Calculations on the (010) facet of Pb5S3Se2 (#71) (9.2 Å thin film) with DFT (r2SCAN) yield a mean distance to the nearest neighbour of 2.925 Å, a distance between the film's outermost nuclei of 6.031 Å and a shortest distance between two atoms of 2.871 Å.